First-principles data

A15 niobium stannide [Pm-3n, cubic] by PBEsol => calculated band gap 0.00 eV [observed: band gap 0 eV (A15, a metal, no gap)]
Ba2TaN3 [C2/c, monoclinic] by DD-r2SCANH with spin-orbit coupling => calculated band gap 3.40 eV